Task: estimate the r2SCAN result for the (110) surface plane of ordered RuGe₀.₂Si₀.₈ [P4/mmm] (6.2 Å film).
Answer: surface energy σ 1.70 J m-2